| Formula | Symmetry | System | Theory | Remark | Substitution energy E<sub>sub</sub> [eV] |
|---|---|---|---|---|---|
| SnSi<sub>3</sub>Ge<sub>4</sub> | P1 | C<sub>Ge</sub> defect (site 1 of 4), 1/16 substitution | DFT (LDA) | doubtful: it includes the strain energy of another functional's geometry | 1.85 |
| Sn<sub>3</sub>TiS<sub>7</sub>Se | Cm | In<sub>Sn</sub> defect (next to 6 S), 1/6 substitution | SevenNet-l3i5 (machine-learned potential) | - | 0.17 |
| Pd<sub>3</sub>PtTe<sub>4</sub>Se<sub>4</sub> | P3m1 | S<sub>Se</sub> defect (site 2 of 4), 1/12 substitution | MACE-MPA-0 (machine-learned potential) | - | 0.29 |
| half-Heusler PtTiGe | - | Ir<sub>Pt</sub> defect, 1/8 substitution | revPBE | doubtful: it includes the strain energy of another functional's geometry | 0.59 |